With DFT-PBEsol, we obtain for CrZn3Se4 (space group P-43m, no. 215) (spin polarization neglected) a lattice constant a of 5.569 Å, a ρ_calc of 5.421 g/cm³ and a ⟨d_NN⟩ of 2.448 Å.
Calculations on CsCaI3 (space group Cmcm, no. 63) with evGW@r2SCAN yield a calculated band gap of 6.80 eV.
With DFT-r2SCAN, we obtain for Ag (space group Im-3m, no. 229) (+1.2% [001] uniaxial strain) a mean density of states in a window of roughly ±0.2 eV centred on E_F of 0.270 states/eV per atom, a ⟨v_F⟩ of 14.42 10⁵ m/s, a strain energy of -1.268 meV atom⁻¹ and an axial stress under uniaxial loading (tensile positive) of -1.140 GPa.
With DFT (LDA), we obtain for HfMnAuRh (space group F-43m, no. 216) (remark: doubtful: it includes the strain energy of another functional's geometry) a formation energy from the elements of -0.23 eV/atom.